Task: estimate the r2SCAN meta-GGA result for an In_Al⁰ center (site 2 of 2) in monoclinic Al₂Ga₂InN₅ (Cm) (relative to the pure elements, supercell of 30 atoms).
Answer: formation energy 3.10 eV